Computed values

## Cu2Ag5Zn4 (C2/m, #12)
DFT-r2SCAN results
average volume per atom: 15 Å3/atom